r2SCAN+rVV10 predicts that MgTeO$_3$·6H$_2$O (space group R3, rhombohedral) (remark: without LO-TO splitting) has a top optical phonon of 3431 cm-1.
r2SCAN with spin–orbit coupling predicts that holes in TlInS2 (space group R-3m) (remark: The undoped crystal's own electrons and holes change the coefficient by 10 μV/K or more up to 10¹⁸ per cm³ at 900 K, and the second set's often at heavier doping and lower temperature too. Those values hang on the gap, and on giving electrons and holes the same relaxation time. r2SCAN usually makes a gap too narrow. HSE06 gives these bands a gap of 1.21 eV) has a Seebeck coefficient at 900 K (doping 1e+18 per cm³) of 418 μV/K, a Seebeck coefficient at 900 K (doping 1e+19 per cm³) of 400 μV/K, a Seebeck coefficient at 900 K (doping 1e+20 per cm³) of 212 μV/K and a Seebeck coefficient at 900 K (doping 1e+21 per cm³) of 93 μV/K.
HSE06 with spin–orbit coupling gives holes in olivine-type CaYGaO4 (space group Pnma) a Seebeck coefficient at 600 K (doping 1e+18 per cm³) of 790 μV/K, a Seebeck coefficient at 600 K (doping 1e+19 per cm³) of 591 μV/K, a Seebeck coefficient at 600 K (doping 1e+20 per cm³) of 393 μV/K and a Seebeck coefficient at 600 K (doping 1e+21 per cm³) of 196 μV/K.
r2SCAN predicts that Y4Zr3O12 (space group P1) (remark: signs depend on the cell's orientation) has an electrons' part of the Pockels coefficient (r11) of 0.12 pm/V, an electrons' part of the Pockels coefficient (r13) of -0.07 pm/V, an electrons' part of the Pockels coefficient (r53) of 0.11 pm/V, an electrons' part of the Pockels coefficient (r12) of 0.09 pm/V, an electrons' part of the Pockels coefficient (r22) of 0.10 pm/V and an electrons' part of the Pockels coefficient (r23) of 0.01 pm/V.